Calculated properties

[DFT (PBEsol)] Y-Ag-Cd compound Y2Ag2Cd3 (#12): volume = 21.9 Å3/atom
[DFT (PBEsol)] lead zinc sulfide (PbZnS2) (#166), pressurized to 1.5 GPa: volume = 19.9 Å3/atom